Computed values

formula, space group, system, theory, density of states within about 0.2 eV of the Fermi energy [states/eV per atom]
ScLa4(101) surface, No. 139, d_slab = 3.6 Å, r2SCAN+SOC, 3.012
Au2Mg5Ba(100) surface, No. 71, d_slab = 10.8 Å, DFT (LDA), 0.555